First-principles data

Task: estimate the SevenNet-0 (machine-learned potential) result for FeSi-type OsSi.
Answer: formation energy -0.4 eV/atom
When it is measured, the formation enthalpy is -65.2 kJ/mol, or -0.338 eV/atom (298 K).

Q: What does PET-OMat-S (machine-learned potential) give for NpPd2Ge2 in I4/mmm?
A: The formation energy is -0.5 eV/atom.

Q: What does r²SCAN give for Cu4HfRh4Zn4Zr3 in I222, no. 23?
A: The formation energy is -0.5 eV/atom.

Q: What does BLYP give for Au2CaMg in R-3m, no. 166 (remark: doubtful: it includes the strain energy of another functional's geometry)?
A: The formation energy is -0.8 eV/atom.

Q: What does MACE-MPA-0 (machine-learned potential) give for BaIn2O4 in Fd-3m, no. 227?
A: The formation energy is -2.0 eV/atom.

Q: What does HSE06 give for In2Mg7 in P-31m, no. 162 (remark: doubtful: it includes the strain energy of another functional's geometry)?
A: The formation energy is -0.1 eV/atom.

Q: What does PET-OMat-S (machine-learned potential) give for Sc5MoN6 in C2/m?
A: The formation energy is -1.7 eV/atom.

Q: What does rVV10 give for MoO4Zn in C2/c, no. 15?
A: The formation energy is -1.9 eV/atom.
Experimentally, MoO4Zn (P-1) has a formation enthalpy of -1139.7 kJ/mol.

Q: What does r²SCAN give for NbCo2Al3 in P4/mmm?
A: The formation energy is -0.5 eV/atom.

Task: estimate the r²SCAN result for Cd2S4SeZn3 in I-4m2, no. 119 (remark: doubtful: it includes the strain energy of another functional's geometry).
Answer: formation energy -0.9 eV/atom

Q: What does HSE06 give for InPt2Sc3 in P4/mmm, no. 123 (remark: doubtful: it includes the strain energy of another functional's geometry)?
A: The formation energy is -1.1 eV/atom.

Task: estimate the r²SCAN result for Al5In2P3Sb4 in R3m, no. 160.
Answer: formation energy -0.3 eV/atom

Q: What does BLYP give for BaPdSr3 in I4mm, no. 107 (remark: doubtful: it includes the strain energy of another functional's geometry)?
A: The formation energy is -0.4 eV/atom.

Q: What does HSE06 give for AgMg4Pt2 in R-3m, no. 166 (remark: doubtful: it includes the strain energy of another functional's geometry)?
A: The formation energy is -0.7 eV/atom.

Task: estimate the r²SCAN result for Al2Cr2V3 in R-3m, no. 166 (remark: doubtful).
Answer: formation energy -0.2 eV/atom

Task: estimate the PET-OMat-S (machine-learned potential) result for FeCo7 in P-6m2.
Answer: formation energy 0.0 eV/atom

Task: estimate the HSE06 result for Fe5Rh3 in Im-3m, no. 229 (remark: doubtful: it includes the strain energy of another functional's geometry).
Answer: formation energy -0.5 eV/atom

Task: estimate the r²SCAN result for NiScTi in P-62m, no. 189 (remark: doubtful: it includes the strain energy of another functional's geometry).
Answer: formation energy -0.3 eV/atom

Task: estimate the PET-OMAD-S (machine-learned potential) result for ScVB4 in P6/mmm.
Answer: formation energy -0.9 eV/atom

Q: What does PET-OMat-S (machine-learned potential) give for Mn5Si in P-62m, no. 189?
A: The formation energy is -0.2 eV/atom.

Task: estimate the PET-MAD-S 1.6 (machine-learned potential) result for SSeTe2Zn4 in I-42m, no. 121.
Answer: formation energy -0.7 eV/atom

Task: estimate the HSE06 result for Au8Ga2Sc in P-1, no. 2 (remark: doubtful: it includes the strain energy of another functional's geometry).
Answer: formation energy -0.3 eV/atom

Task: estimate the r²SCAN result for N12Nb5Ta3 in Pm, no. 6.
Answer: formation energy -1.2 eV/atom

Task: estimate the vdW-DF2 result for SrCaZn2Sn2 in P3m1 (remark: doubtful: it includes the strain energy of another functional's geometry).
Answer: formation energy -0.4 eV/atom

Task: estimate the r²SCAN result for AgCuO2 in P21/c, no. 14.
Answer: formation energy -0.5 eV/atom

Task: estimate the r2SCAN+D3(BJ) result for GeSeTe in P3m1.
Answer: formation energy 0.0 eV/atom

Task: estimate the SG4 result for P2SSc4Se in C2/c, no. 15 (remark: doubtful: it includes the strain energy of another functional's geometry).
Answer: formation energy -1.7 eV/atom

Task: estimate the SevenNet-0 (machine-learned potential) result for Nb2TiGe2 in P4/mbm.
Answer: formation energy -0.6 eV/atom

Q: What does LDA give for α-N2SZr2 (remark: doubtful: it includes the strain energy of another functional's geometry)?
A: The formation energy is -2.0 eV/atom.

Q: What does r2SCAN+D3(BJ)-ATM+SOC give for HfSe5 in Cmcm?
A: The formation energy is -0.8 eV/atom.

Task: estimate the PET-OMat-S+D3(BJ) (machine-learned potential) result for GeHgK2Se4 in I-42m, no. 121.
Answer: formation energy -0.7 eV/atom

Task: estimate the PET-OMAD-S (machine-learned potential) result for GeSe in R-3m, no. 166 (remark: doubtful: it includes the strain energy of another functional's geometry).
Answer: formation energy -0.3 eV/atom
In the lab, GeSe (Pnma) shows a formation enthalpy of -50.3 kJ/mol (298.15 K).